First-principles data

DD-RSH-CAM+SOC run on Ca4SbBr5 (C2/m, no. 12) finished: theoretical band gap = 3.09 eV
vdW-DF3-opt2 run on Sc4RhNi2Ga (R-3m) finished: theoretical band gap = 0.00 eV